Simulation summary

r2SCAN+rVV10 run on cubic Sr2AuSb (Fm-3m, #225) finished: calculated bandgap = 0.80 eV
DFT-HSE06 run on ZnSnSbP (I212121) finished: calculated bandgap = 0.51 eV
DFT-HSE06 run on rhombohedral Mg2GaSbO6 (R3, #146) finished: calculated bandgap = 5.06 eV
r2SCAN+U run on rhombohedral PbNiF6 (R-3, #148) finished: calculated bandgap = 2.29 eV
vdW-DF-cx run on InGeSe (R-3m) finished: calculated bandgap = 0.00 eV
DFT-HSE06 run on tetragonal AcNbO4 (I41/a, #88) finished: calculated bandgap = 6.05 eV
r2SCANh run on orthorhombic MgB12C2 (Imma, #74) finished: calculated bandgap = 2.95 eV
DFT-r2SCAN run on orthorhombic Sc5Si2Te2 (Cmce, #64) finished: calculated bandgap = 0.00 eV